DFT results

amorphous SiO2 with 4.1 OH per nm², reaction [C2F3O2]* + MoO2Cl2 → Cl* + [C2F3O2]MoO2Cl at a full inhibitor layer of CF3COOH (bound by CF3COOH + OH* → C2O2F3* + H2O; 3.4 per nm²), less one molecule per cell,, 1.45 nm² cell, gas at 10 Pa
functional: transition-state theory on optB88-vdW//r²SCAN+rVV10
remark: not checked against measurements; an unconfirmed saddle; one patch of a glass that a learned potential made; the slab has a lower form; with estimated vibrations
log10 of the forward rate constant from the adsorbed state (s⁻¹) at 400 °C: 0.5